Compound	Symmetry	Method	Result
BiTeSeCl4	P-1	HSE06+D3	mean bond length at the Se site for 2-fold coordination 2.483 Å
ordered Sn0.25Ge0.5Si0.25SeS	P2	HSE06	mean bond length at the Se site for 2-fold coordination 2.382 Å; mean bond length at the S site for 2-fold coordination 2.259 Å